Computed values

crystal & symmetry & case & method & result \\
\hline
Sc3CoCu2 & P4/mmm & (101) surface, 9.0 Å film & DFT-HSE06 & theoretical band gap 0.00 eV \\
CaAl2Te4 & I422 & (100) surface, 4.0 Å film & DFT-HSE06 & ionization energy 5.99 eV \\